{"compound": "Fd-3m PrPt2(111) on P-1 Mg2V2O7(001)", "method": "r2SCAN+rVV10 with HSE06 band edges", "remark": "this method failed a lab check: a barrier's change between two metals on one substrate; 4f levels left out", "n-type Schottky barrier [eV]": 0.40, "p-type Schottky barrier [eV]": 3.82}
{"compound": "a-Si0.6Zr0.4O2 on a 4H-SiC substrate", "method": "r2SCAN with hybrid band edges", "remark": "a learned potential made the glass; this method failed a lab check: barrier for electrons", "conduction-edge offset (Si0.6Zr0.4O2 relative to 4H-SiC) [eV]": 2.014}